{"formula": "Ag5CuSn2", "sg": "Pmm2, #25", "case": "-1% isotropic strain within the (010) plane", "xc": "PET-OMat-S (machine-learned potential)", "strain energy Es [meV atom⁻¹]": 0.839, "⟨σ∥⟩ (tension positive) [GPa]": -0.642}
{"formula": "InGaO3", "sg": "R3c, #161", "case": "-0.8% isotropic strain within the (11-20) plane", "xc": "DFT-LDA", "strain energy Es [meV atom⁻¹]": 1.305, "⟨σ∥⟩ (tension positive) [GPa]": -2.441}